First-principles data

Mg3NiO4 (space group Cmmm) | r2SCAN+U | ratio of bulk to shear moduli (K/G) 1.38 | longitudinal speed of sound 8.92 km s⁻¹ | vt 5.42 km s⁻¹ | average sound velocity 5.99 km s⁻¹ | ΘD 849 K | lower limit of lattice thermal conductivity 2.5 W m-1 K-1
AlTlRb2O4 (space group I-4, No. 82) | DFT-r2SCAN | electron effective mass 0.53 m0
Mg2Si (space group P-62m) | DFT-r2SCAN | bulk modulus 61 GPa [observed: Mg2Si (Fm-3m): bulk modulus = 57 GPa]
Ni3CoSi4 (space group Pm, No. 6) | DFT-r2SCAN | ⟨q_Bader⟩(Co) -0.57 e | ⟨q_Bader⟩(Ni) -0.51 e | ⟨q_Bader⟩(Si) 0.53 e
LuCsP2O7 (space group P21/c, No. 14) | DFT-r2SCAN | E_f -2.91 eV per atom
Zn4Zr3Mg (space group I4/mmm, No. 139) | DFT-r2SCAN | lightness in the CIE L*a*b* color space 78 | color coordinate a* -1 | yellowness (b*) 1 | chroma in the CIE L*a*b* colour space 2
AlRa2LiS4 (space group P21/m, No. 11) | r2SCAN+rVV10 | E_f -1.94 eV per atom
Y3Co4Ge4 (space group Immm) | DFT-r2SCAN | E_f -0.58 eV per atom